Calculated properties

## In2NAs (Pmc21)
DFT (r2SCAN) results
electronic DOS in a window of about ±0.2 eV centered on the Fermi energy: 0.045 states/eV per atom

## Pt5Al (P-62m, hexagonal), (10-10) surface plane, 16.6 Å film
WC results
electronic DOS in a window of about ±0.2 eV centered on the Fermi energy: 1.040 states/eV per atom

## Pd6Ga8Al (R-3, rhombohedral), (10-11) surface plane, 11.7 Å film
r2SCAN+SOC results
electronic DOS in a window of about ±0.2 eV centered on the Fermi energy: 0.316 states/eV per atom

## Rh3Cu7 (C2/m, monoclinic), (110) surface plane, 3.5 Å film
hybrid DFT (HSE06) results
electronic DOS in a window of about ±0.2 eV centered on the Fermi energy: 0.528 states/eV per atom

## NbVS5 (P2_1/m, monoclinic), 2D form, 1 layer
r2SCAN+D3(BJ) results
electronic DOS in a window of about ±0.2 eV centered on the Fermi energy: 0.358 states/eV per atom

## Sc4Pd5Ag (P4/mmm, tetragonal), (110) surface plane, 7.0 Å film
rev-vdW-DF2 results
electronic DOS in a window of about ±0.2 eV centered on the Fermi energy: 0.635 states/eV per atom

## Ni2As (Fm-3m, cubic), (111) surface plane, 6.2 Å film
SOGGA results
electronic DOS in a window of about ±0.2 eV centered on the Fermi energy: 0.701 states/eV per atom

## BaZnGa (P6_3/mmc, hexagonal)
DFT (r2SCAN) results
electronic DOS in a window of about ±0.2 eV centered on the Fermi energy: 0.805 states/eV per atom